First-principles data

Crystal & Symmetry & Method & Bulk modulus [GPa] \\
\hline
MgZrCuAg & F-43m & SevenNet-0 (machine-learned potential) & 89 \\